{"compound": "reduced-density amorphous InGaZnO4 (ρ = 4.75 g cm⁻³)", "system": "8 O atoms (those within 4 Å of the defect) at interstitial H (charge -1; as H on metal; nearest metals Zn at 1.7 Å, In at 1.9 Å, In at 3.4 Å, Zn at 3.5 Å and Ga at 3.5 Å)", "method": "r2SCAN", "remark": "not checked against measurements; a learned potential made the glass; usually not the lowest form at this charge; includes a lasting rearrangement of the glass; without the cell's charged background, about 0.2 eV higher per unit of positive charge", "average initial-state O 1s BE shift vs. the same atoms in the defect-free cell [eV]": -0.21}
{"compound": "amorphous multicomponent oxide with In, Ga and Zn cations in a mole ratio of 2:3:1", "system": "14 O atoms (those within 4 Å of the defect) at an O vacancy holding one H (charge +1; as H on metal; the missing O was bonded to 1 In, 2 Ga and 1 Zn; nearest metals Ga at 2.0 Å, Ga at 2.2 Å, Zn at 2.2 Å, In at 2.6 Å and Ga at 2.9 Å)", "method": "r2SCAN", "remark": "not checked against measurements; a learned potential made the glass; includes a lasting rearrangement of the glass; without the cell's charged background, about 0.2 eV higher per unit of positive charge", "average initial-state O 1s BE shift vs. the same atoms in the defect-free cell [eV]": 0.39}
{"compound": "non-crystalline In-Ga oxide of metal composition In:Ga = 1:2", "system": "14 non-hydroxyl O atoms (those within 4 Å of the defect) at interstitial H (charge -1; as a hydroxyl; nearest metals In at 2.6 Å, In at 2.7 Å, Ga at 2.9 Å, Ga at 3.0 Å and Ga at 3.2 Å)", "method": "r2SCAN", "remark": "not checked against measurements; a learned potential made the glass; metals trap two of the electrons, and in HSE06 such forms are almost never as stable as charge +1; includes a lasting rearrangement of the glass; without the cell's charged background, about 0.2 eV higher per unit of positive charge", "average initial-state O 1s BE shift vs. the same atoms in the defect-free cell [eV]": -0.04}